Relaxed structures from a DFT study of ZrCp(NMe2)3 adsorbed on Si0.5Ge0.5(100)-(2×1), with one H on each dimer atom

They can include metastable forms and reference structures, such as a clean host or a free molecule. Learned potentials proposed many of the starting structures, and made any amorphous part.

A slab (C11Ge28H47N3Si28Zr), relaxed in r2SCAN+rVV10 with the first 32 atoms held:
118
Lattice="11.0667 0 0 0 11.0667 0 0 0 35" pbc="T T F"
H 3.598 0.842 5.015
H 9.121 0.841 5.006
H 4.704 1.916 5.021
H 10.257 1.954 5.036
H 0.807 3.582 5.037
H 6.372 3.599 5.017
H 1.93 4.685 5.029
H 7.483 4.721 5.046
H 9.133 6.326 5.044
H 3.584 6.371 5
H 4.724 7.489 5.036
H 10.237 7.505 5.044
H 0.831 9.102 5.049
H 6.342 9.119 5.042
H 1.928 10.234 5.017
H 7.467 10.225 5.018
Ge 2.767 0 5.959
Ge 8.3 0 5.959
Si 0 2.767 5.959
Ge 5.533 2.767 5.959
Ge 2.767 5.533 5.959
Si 8.3 5.533 5.959
Si 0 8.3 5.959
Si 5.533 8.3 5.959
Si 1.383 1.383 7.343
Ge 6.917 1.383 7.343
Si 4.15 4.15 7.343
Ge 9.683 4.15 7.343
Si 1.383 6.917 7.343
Si 6.917 6.917 7.343
Ge 4.15 9.683 7.343
Ge 9.683 9.683 7.343
Si 2.724 2.805 8.675
Si 0.051 5.512 8.703
Ge 5.532 5.537 8.72
Ge 2.754 8.276 8.742
Si 8.257 8.303 8.689
Si 5.55 11.047 8.714
Ge 0 0.044 8.761
Ge 8.332 2.741 8.786
Ge 4.117 1.382 9.986
Ge 9.666 6.9 9.985
Si 1.368 4.128 10.137
Si 6.934 4.169 10.055
Si 1.397 9.698 10.056
Si 9.717 1.399 10.227
Ge 4.162 6.919 10.225
Ge 6.904 9.667 10.171
Ge 5.53 2.786 11.355
Si 8.283 5.544 11.356
Ge 11.05 8.324 11.363
Si 2.774 11.048 11.358
Si 0.036 2.764 11.58
Ge 2.729 5.49 11.619
Si 5.537 8.307 11.645
Ge 8.343 11.061 11.631
Si 1.46 1.281 12.812
Si 6.99 6.838 12.84
Ge 6.831 1.451 12.909
Ge 9.631 4.237 12.855
Ge 1.284 6.986 12.926
Si 9.779 9.61 12.914
Si 4.085 9.773 12.854
Ge 4.226 4.077 12.954
Si 5.011 0.472 14.095
Ge 3.256 2.167 14.138
Si 6.066 5.086 14.115
Si 10.522 6.052 14.135
Ge 8.796 7.783 14.121
Ge 2.257 8.872 14.128
Si 0.51 10.593 14.07
Ge 7.77 3.328 14.159
H 5.416 0.107 15.48
H 3.101 5.195 15.521
H 5.723 5.527 15.498
H 10.854 5.658 15.537
H 0.169 11.009 15.464
H 2.803 2.467 15.573
H 8.175 2.973 15.601
H 8.374 8.15 15.553
H 2.62 8.508 15.576
H 5.057 8.571 15.737
H 2.296 6.399 16.532
H 4.829 3.711 16.615
C 2.771 5.412 16.552
H 3.493 10.303 16.742
H 1.993 4.67 16.798
H 5.827 7.429 16.845
C 5.429 8.448 16.769
H 6.274 9.141 16.897
N 3.872 5.387 17.484
C 4.456 4.071 17.589
C 3.92 10.042 17.723
N 4.392 8.682 17.76
H 3.728 3.318 17.938
H 4.738 10.756 17.906
H 5.303 4.078 18.278
H 3.151 10.208 18.476
H 1.332 8.632 18.726
Zr 4.097 6.953 18.842
H 1.047 5.972 18.888
H 6.988 8.201 19.031
H 7.981 6.776 19.387
C 1.807 7.986 19.45
C 1.657 6.588 19.533
N 5.91 6.543 19.733
C 7.106 7.358 19.712
H 6.863 4.775 20.385
C 2.711 8.392 20.465
C 2.471 6.124 20.595
H 5.127 4.841 20.693
C 6.039 5.446 20.666
H 7.34 7.761 20.71
H 3.041 9.401 20.659
H 2.573 5.095 20.908
C 3.111 7.243 21.18
H 6.238 5.797 21.691
H 3.803 7.218 22.008

A slab (C11Ge28H47N3Si28Zr), relaxed in r2SCAN+rVV10 with the first 32 atoms held:
118
Lattice="11.0667 0 0 0 11.0667 0 0 0 35" pbc="T T F"
H 3.598 0.842 5.015
H 9.121 0.841 5.006
H 4.704 1.916 5.021
H 10.257 1.954 5.036
H 0.807 3.582 5.037
H 6.372 3.599 5.017
H 1.93 4.685 5.029
H 7.483 4.721 5.046
H 9.133 6.326 5.044
H 3.584 6.371 5
H 4.724 7.489 5.036
H 10.237 7.505 5.044
H 0.831 9.102 5.049
H 6.342 9.119 5.042
H 1.928 10.234 5.017
H 7.467 10.225 5.018
Ge 2.767 0 5.959
Ge 8.3 0 5.959
Si 0 2.767 5.959
Ge 5.533 2.767 5.959
Ge 2.767 5.533 5.959
Si 8.3 5.533 5.959
Si 0 8.3 5.959
Si 5.533 8.3 5.959
Si 1.383 1.383 7.343
Ge 6.917 1.383 7.343
Si 4.15 4.15 7.343
Ge 9.683 4.15 7.343
Si 1.383 6.917 7.343
Si 6.917 6.917 7.343
Ge 4.15 9.683 7.343
Ge 9.683 9.683 7.343
Si 2.723 2.807 8.674
Si 0.049 5.514 8.703
Ge 5.537 5.532 8.721
Ge 2.753 8.278 8.742
Si 8.258 8.302 8.69
Si 5.551 11.046 8.715
Ge 11.062 0.049 8.758
Ge 8.332 2.738 8.787
Ge 4.118 1.384 9.983
Ge 9.664 6.9 9.989
Si 1.365 4.128 10.135
Si 6.935 4.16 10.062
Si 1.394 9.707 10.051
Si 9.712 1.395 10.234
Ge 4.168 6.921 10.218
Ge 6.907 9.666 10.173
Ge 5.532 2.774 11.366
Si 8.285 5.535 11.36
Ge 11.045 8.339 11.357
Si 2.769 11.057 11.352
Si 0.033 2.763 11.581
Ge 2.733 5.495 11.606
Si 5.539 8.305 11.644
Ge 8.338 11.056 11.647
Si 1.457 1.287 12.813
Si 6.994 6.832 12.841
Si 4.078 9.776 12.838
Ge 6.823 1.437 12.937
Ge 4.222 4.08 12.946
Ge 9.634 4.231 12.866
Ge 1.291 6.999 12.899
Si 9.779 9.606 12.93
Si 4.98 0.463 14.11
Ge 3.246 2.184 14.142
Si 6.064 5.076 14.113
Si 10.551 6.054 14.117
Ge 8.806 7.76 14.122
Ge 2.26 8.878 14.122
Si 0.512 10.602 14.075
Ge 7.768 3.319 14.167
H 5.306 0.049 15.506
H 5.721 5.49 15.507
H 10.952 5.7 15.506
H 8.662 10.723 15.496
H 0.185 11.048 15.461
H 2.816 2.521 15.58
H 8.137 2.952 15.614
H 8.366 8.077 15.557
H 2.659 8.524 15.565
H 10.55 3.103 15.852
H 7.648 0.825 16.345
C 8.175 10.941 16.464
H 8.931 4.88 16.619
H 7.416 10.155 16.62
H 10.323 9.417 16.821
C 10.782 2.967 16.921
H 0.057 1.934 17.051
H 0.562 3.63 17.158
N 9.132 11.008 17.541
C 9.223 4.625 17.651
C 9.803 9.744 17.737
N 9.635 3.249 17.77
H 10.04 5.312 17.92
H 9.1 8.937 18.002
H 6.417 3.314 18.16
H 6.029 0.664 18.297
H 8.374 4.837 18.299
H 10.55 9.825 18.529
Zr 9.07 1.572 18.835
C 6.522 1.275 19.039
C 6.724 2.668 18.97
H 0.823 2.826 19.518
N 10.678 1.205 20.062
H 1.712 1.412 20.112
C 7.423 3.067 20.137
C 7.101 0.808 20.245
C 0.799 2.011 20.242
H 7.735 4.071 20.383
H 7.113 10.849 20.583
C 7.646 1.92 20.929
H 0.403 10.521 20.939
H 9.708 10.601 20.898
C 10.612 0.136 21.034
H 0.843 2.451 21.25
H 8.161 1.893 21.877
H 10.61 0.516 22.068
